Within HSE06 hybrid DFT, CsNa2NbO4 (space group I-42m) (remark: doubtful) is found to have a hole mass (harmonic mean over directions) of 2.351 m_e.
Sn₂C₇Si (space group Cm) was studied in PET-OMAD-S (machine-learned potential) (remark: without LO-TO splitting), where its top optical phonon equals 1053 cm-1.